Calculated properties

When MgHg$_2$Zn$_3$S$_6$ (magnesium mercury zinc sulfide) in P3m1, #156 is calculated with r2SCAN, the formation energy is -0.82 eV/atom.

We ran vdW-DF3-opt2 on Pb2HgSn3S6 in C2/m (remark: doubtful: it includes the strain energy of another functional's geometry) and found that its formation energy is -0.52 eV/atom.

We ran PBEsol on K2YbCl4 in I4/mmm and found that its formation energy is -2.11 eV/atom.

When Cs$_2$Ca$_2$AsP in P4mm, #99 is calculated with mBEEF, the formation energy is -0.96 eV/atom.

We ran HSE06 on β-bismuth tetratitanate and found that its formation energy is -2.61 eV/atom.

When ordered TiGe$_{0.5}$Si$_{1.5}$ in C2, #5 is calculated with LDA (remark: doubtful: it includes the strain energy of another functional's geometry), the formation energy is -0.60 eV/atom.

We ran HSE06 on Ga6NP4As in R3 and found that its formation energy is -0.41 eV/atom.

When the Ba-Zn-In compound Ba$_2$ZnIn in P4/mmm, #123 is calculated with LAK, the formation energy is -0.36 eV/atom.